First-principles data

| crystal | space group | case | theory | remark | result |
|---|---|---|---|---|---|
| Pd₂GeSi | Pmc2₁ | substitutional nickel on the silicon site (Ni_{Si}), on 1 of 8 sublattice sites | GGA-PBE | doubtful | substitutional energy 0.85 eV |
| RuMo₂IrSi₈ | Cmmm | - | GGA-PBE | - | density of electronic states g(E) within roughly 0.4 eV on either side of the Fermi level 0.410 states/eV per atom |
| (100) Y₂Sc₃N₅ surface | C2/m | 9.5-Å-thick slab | MACE-MPA-0 (machine-learned potential) | - | surface energy γ 2.49 J/m2 |
| (100) PtPdSi₂ surface | Pmn2₁ | 5.3-Å-thick slab | GGA-PBE | - | density of electronic states g(E) within roughly 0.2 eV on either side of the Fermi level 0.456 states/eV per atom |